Computed values

When an As dopant on an Al site in α-Al₂O₃ (charge -1, spin 1/2, about C3 symmetry, nucleus: Al with 6 O at 1.89 to 1.95 Å, 3.11 Å from the atom with the most spin) is calculated with DD-PBE0 on HSE06 geometries, the ²⁷Al nuclear quadrupole coupling constant (NQCC) is 1.91 MHz and the Voronoi spin population of the atom is -0.001 electrons.
When a Ga atom (bonded to 5 O; 2.94 Å from the defect) at interstitial H (charge -1; as a hydroxyl; nearest metals Zn at 2.3 Å, Zn at 2.4 Å, In at 2.5 Å, Ga at 2.6 Å and Ga at 2.8 Å) in amorphous In-Ga-Zn-O (In:Ga:Zn = 1:1:2) is calculated with LAK on r2SCAN geometries (remark: such values missed their lab check; a learned potential made the glass; it may ionize in a larger cell; metals trap two of the electrons, and in HSE06 such forms are almost never as stable as charge +1), the ⁷¹Ga quadrupole coupling constant (C_Q) is -28.6 MHz.